Computed values

amorphous InGaZnO4 of low density (4.75 g/cm³), O atom (bonded to 2 In and 2 Zn; 2.37 Å from the defect) at an O vacancy holding one H (charge -1; as H on metal; the missing O was bonded to 1 In and 3 Zn; nearest metals Zn at 1.7 Å, In at 2.0 Å, Zn at 2.3 Å, Zn at 3.1 Å and Zn at 3.2 Å)
functional: r²SCAN
remark: such values missed their lab check; a learned potential made the glass; it may ionize in a larger cell; metals trap two of the electrons, and in HSE06 such forms are almost never as stable as charge +1
¹⁷O quadrupole coupling constant (C_Q): -2.11 MHz
EFG asymmetry parameter η: 0.64